Calculated properties

Formula	Symmetry	Case	Theory	Magnetic moment [Bohr magnetons per atom]
MnCo5Ga2	I4/mmm	-	DFT-PBEsol	1.12
Mn2ZnC	R-3m	(11-20) surface, 7.0 Å film	DFT-HSE06	1.51